Simulation summary

Within r²SCAN, W at the Σ11 (332)[1-10] symmetric tilt grain boundary in fcc Cu (substituting for Cu 3.3 Å from the boundary plane, one solute atom per 1.20 nm²) (remark: this method missed its lab check) is found to have an energy change on moving the solute from a substitutional site in bulk Cu to the segregation site of -0.15 eV.